{"formula": "bare (0001)-oriented ruthenium surface", "case": "O atom (bonded to C; one of 3 alike) of intact adsorbed W(CO)6, coverage 0.99 per nm²", "xc": "r²SCAN+rVV10", "remark": "at best metastable, as a reacted form is lower", "bonded O–C distance [Å]": 1.14, "perpendicular height above the outermost heavy atom of the adsorbate-free substrate [Å]": 4.2}
{"formula": "hydroxyl-terminated α-Al₂O₃(0001) at a bridging OH coverage of 15.3 nm⁻²", "case": "O atom (bonded to C and Ti; accepting 2 H bonds from O; one of 4 alike) of intact adsorbed Ti(OiPr)4, coverage 0.73 per nm²", "xc": "r²SCAN+rVV10", "bonded O–C distance [Å]": 1.43, "bonded O–Ti distance [Å]": 1.85, "min. accepted H-bond length (H···A, donor O) [Å]": 2.10, "perpendicular height above the outermost heavy atom of the adsorbate-free substrate [Å]": 2.4}